crystal; case; method; remark; result
gaseous AlMe2(AsH3); name: (arsine)dimethylaluminium; binary-encounter-Bethe (BEB) theory on Hartree-Fock orbitals with an ωB97M-V threshold; not checked against measurements; "electron-impact ionization rate coefficient (Maxwellian electrons, kT = 2 eV) 1.9e-15 m³/s; electron-impact ionization rate coefficient (Maxwellian electrons, kT = 3 eV) 8.1e-15 m³/s; electron-impact ionization rate coefficient (Maxwellian electrons, kT = 5 eV) 3.4e-14 m³/s; electron-impact ionization rate coefficient (Maxwellian electrons, kT = 10 eV) 1.3e-13 m³/s"
amorphous In-Ga oxide (In:Ga = 1:1); O atom (neighbours Ga at 1.93 Å (which has 5 O), In at 2.02 Å (5 O), In at 2.13 Å (6 O)), defect-free, quenched sample 3, 1 eV broadening, energy scale calibrated to ZnO's measured peak; r²SCAN with a full core hole; "such values missed their lab check; a learned potential made the glass"; "onset of the O K-edge absorption (where the cross-section reaches 0.25 Mb) 531.41 eV; centroid of the O K-edge absorption (over 528 to 548 eV) 538.55 eV; peak energy of the O K-edge absorption (1st of 4 peaks) 533.0 eV; peak energy of the O K-edge absorption (2nd of 4 peaks) 535.6 eV; peak energy of the O K-edge absorption (3rd of 4 peaks) 539.4 eV; peak energy of the O K-edge absorption (4th of 4 peaks) 543.7 eV"
antipolar Pbca Hf0.5Zr0.5O2 (010) slab in vacuum (4 cation layers); clean slab, Hf and Zr on alternating planes, indexed to a 10.0 × 5.2 × 5.1 Å bulk cell; HSE06 on r²SCAN+rVV10 geometries; "not checked against measurements; the k-mesh can miss a band edge"; electron affinity (from the bulk band edge, mean of both faces) 4.21 eV
Al(CH3)2* → Al(CH3)* + CH3* on Cu(111); -; r²SCAN+rVV10//rev-vdW-DF2; the same calculation in rev-vdW-DF2 missed its lab check; activation barrier from the adsorbed reactant 0.47 eV
gas-phase ion-pair formation e⁻ + HfCl4(NCMe) → HfCl3(NCMe)⁺ + Cl⁻ + e⁻; NCMe: acetonitrile; PBE0-D3(BJ)//ωB97X-D3(BJ); not checked against measurements; thermochemical threshold energy at 0 K 6.96 eV
oxygen vacancy (V_O) in amorphous indium gallium zinc oxide with In:Ga:Zn = 2:1:1; simulation cell of 171 atoms, sample ID 3; HISS + transition-state theory with r²SCAN prefactors; "a learned potential made the glass; not checked against measurements; the highest saddle's energy is only estimated"; "activation energy of the defect's diffusivity (charge +2, 100 to 400 °C) 1.49 eV; log10 of the diffusivity's Arrhenius prefactor in cm²/s (charge +2, 100 to 400 °C) 0.2"
reaction Rh(CH2CHCHCH2)(Cp)* → Rh(cyclo[CCHCHCHCH])(CH2CHCHCH2)* + H* on Rh(111); -; r²SCAN+rVV10//rev-vdW-DF2; "the same calculation in rev-vdW-DF2 missed its lab check; the slab's lower magnetic state isn't used"; "activation barrier from the adsorbed reactant 0.54 eV; energy of the transition state relative to the gas-phase reactant -2.75 eV"
gas-phase reaction CH3CHO → CH3CO + H; -; r²SCAN+rVV10//PBE0-D3(BJ); not checked against measurements; reaction enthalpy at 298 K 356.7 kJ/mol
AlMe3 adsorbed on 4H-SiC(000-1), with one H on each top C atom; adsorbed without dissociation, 1.02/nm²; RPA+rSE@PBEsol//r²SCAN+rVV10; "not checked against measurements; counts from the monomer, though the vapour can be largely dimers"; adsorption energy (negative if bound) -0.41 eV
baddeleyite-type HfO2; Na_Hf, total magnetic moment 1 μB for q = 0 and 0 μB for q = -1, metastable configuration at q = -1; DD-r²SCAN; "one vibration describes it poorly; the host also self-traps holes; such barriers missed their lab check, and real ones can be far lower"; Marcus capture barrier (hole capture at charge -1) 0.01 eV
amorphous InGaZnO4 with 6.9 OH per nm²; "Si atom (bonded to 3 H and N; one of 2 alike) of intact adsorbed trisilylamine, coverage 0.86 per nm²"; r²SCAN on r²SCAN+rVV10 geometries; "one small patch, and a learned potential made the glass; the surface is metastable, as it has a lower form; at best metastable, as a reacted form is lower"; "Bader charge of Si (ground state) 2.72 e; Bader charge of Si (with the core hole, counting its charge) 2.05 e; adsorbate's gain of Bader electrons with the core hole (which overstates the charge transfer) 0.10; range of the initial-state Si 2p3/2 shifts over the like atoms (highest less lowest) 0.17 eV"
glassy ZrO2; reaction Zr-O + H2O → Zr-OH + H-O of one molecule with one Zr-O bond, at one 1.96 Å bond picked for a low product, with the attacked Zr bonded to 6 O, and the leaving O to 2 Zr at an angle of 146° to the bond, at the transition state; r²SCAN+rVV10; "a learned potential made the glass; other bonds change too; the attacked bond doesn't fully break"; "Bader charge of the attacked Zr 2.65 e; Bader charge of the leaving O -1.34 e; Bader charge of the molecule's O -1.36 e; Bader charge of the transferred H 0.62 e"
bare W(110); "reaction MoCl5 → MoCl4* + Cl* at a full inhibitor layer of C6H6 (bound by C6H6 → C6H5* + ½ H2; 2.7 per nm²), less one molecule per cell,, 1.48 nm² cell"; optB88-vdW//r²SCAN+rVV10; "not checked against measurements; from a constrained structure, not a true saddle"; "transition-state energy (relative to the separated reactants) -5.21 eV; activation barrier (from the adsorbed state) 0.13 eV; shift of the transition-state energy by the inhibitor (inhibited less uninhibited surface, each at its best site) 0.78 eV"
the reaction CH2CC* → CHCC* + H* on Si-terminated NbSi2(10-12); -; rev-vdW-DF2; "not checked against measurements; the surface itself rearranges"; reaction energy (each species adsorbed separately) -0.15 eV
a-InGaZnO (In:Ga:Zn = 1:1:2); "O atom (bonded to 3 In and 1 Zn; 3.52 Å from the defect) at an O vacancy (charge +2; the missing O was bonded to 2 In and 2 Zn; nearest metals In at 2.0 Å, Zn at 2.4 Å, In at 2.5 Å, Zn at 3.2 Å and Zn at 3.3 Å)"; r2SCAN; "not checked against measurements; a learned potential made the glass; includes a lasting rearrangement of the glass; without the cell's charged background, about 0.2 eV higher per unit of positive charge; with the core hole its sign may differ"; "initial-state O 1s binding-energy shift (relative to its element's mean in the defect-free film) 0.55 eV; initial-state O 1s binding-energy shift (relative to the same atom without the defect) 0.43 eV"
gaseous SiHClBr2; name: dibromochlorosilane; B2GP-PLYP-D3(BJ)//ωB97X-D3(BJ); not checked against measurements; "adiabatic electron affinity 0.82 eV; anion vertical detachment energy 2.69 eV"
S_Si in CoSi(100) (Co/Si-terminated, site depth 3.0 Å); -; r²SCAN+rVV10 on rescaled rev-vdW-DF2 geometries; "the same calculation in rev-vdW-DF2 missed its lab check on pure metals; the slab may have a lower magnetic state; the clean slab may be magnetic"; substitution energy (S taken from gaseous H2S minus H2, Si returned to solid Si) 2.03 eV
amorphous Si3N4 with 4.3 NH2 and 4.3 NH per nm², carrying the product of Ru(dmbd)(CO)3 → Ru(dmbd)(CO)2* + CO; H2 adsorbed, slab cell with a surface area of 1.16 nm²; transition-state theory on optB88-vdW//r²SCAN+rVV10; "not checked against measurements; one patch of a glass that a learned potential made; the slab has a lower form"; "log10 of the rate constant of molecular desorption in s⁻¹ (150 °C) 12.9; log10 of the rate constant of molecular desorption in s⁻¹ (250 °C) 13.0; log10 of the rate constant of molecular desorption in s⁻¹ (350 °C) 13.0; log10 of the rate constant of molecular desorption in s⁻¹ (450 °C) 13.0"
anatase-structured TiO2; (112) thin film, 0% in-plane biaxial strain, I41/amd, ideal anatase cell setting with a ≤ b; LDA; not checked against measurements; "lattice constant a 3.742 Å; lattice constant b 3.742 Å; lattice constant c 9.462 Å; volume per formula unit 33.13 Å³"
reaction MoO(acac)2* → Mo(acac)2* + O* on Mo(110); acac: acetylacetonate; RPBE//rev-vdW-DF2; this method puts whole depositions too far uphill; reaction energy (each species adsorbed separately) -0.68 eV
a-InGaZnO (In:Ga:Zn = 1:1:4); "O atom (bonded to 1 In and 3 Zn; 3.80 Å from the defect) at an O vacancy holding two H (charge 0; as two H on metals; the missing O was bonded to 4 Zn; nearest metals Zn at 1.9 Å, Zn at 2.0 Å, Zn at 2.1 Å, Zn at 2.1 Å and Zn at 3.7 Å)"; r2SCAN; "such values missed their lab check; a learned potential made the glass; includes a lasting rearrangement of the glass"; "quadrupole coupling C_Q of ¹⁷O -2.85 MHz; field-gradient asymmetry η 0.72"
clean Si(111)-2×2 with adatoms; band of the antisymmetric Si-H stretch of SiH2 bonded to two Si (one mode per cell) at the reacting site after the step Si2H6(g) → Si2H5* + H* (at an adatom and the nearest rest atom (bare Si and bare Si)), 1.5 nm² cell; r²SCAN+rVV10; the product may have lower forms; "mean length of the stretching bonds 1.491 Å; Cartesian force constant between the bond's two atoms (along the bond) 16.1 eV/Å²"
amorphous In-Ga-Zn oxide (In:Ga:Zn = 2:2:1); Ga atom (bonded to 4 O at 1.81 to 1.96 Å), defect-free, quenched sample 2; r2SCAN; "such values missed their lab check; a learned potential made the glass"; "quadrupole coupling C_Q of ⁷¹Ga 22.6 MHz; field-gradient asymmetry η 0.84"
methylated amorphous SiO2 (a model of SiOCH), with 2.8 Si-CH3 and 1.4 OH per nm²; full inhibitor layer of dichlorodimethylsilane (bound by SiMe2Cl2 + H* → SiC2H6Cl* + HCl), 1.45 nm² cell, 0.7 molecules per nm²; r²SCAN+rVV10; "another form might fill its gaps; one patch of a glass that a learned potential made; the slab may have a lower form; this layer may not form"; "highest occupied level of the slab (relative to vacuum) -7.40 eV; lowest unoccupied level of the slab (relative to vacuum) -1.37 eV"